Simulation summary

formula  symmetry  functional  result
Zn3Au2PtHf3  P-62m  r2SCAN meta-GGA  field gradient's asymmetry (Hf) 0.87; field gradient Vzz (Pt) 13.7 ×10²¹ V/m²; field gradient's asymmetry (Pt) 0.00
Be2HgTl2Cl6  P-1  r2SCAN+rVV10  field gradient's asymmetry (Tl) 0.44; field gradient Vzz (Hg) 3.33 ×10²¹ V/m²; field gradient's asymmetry (Hg) 0.71; quadrupole coupling size (Hg) 31.1 MHz; highest NQR line (Hg) 16.8 MHz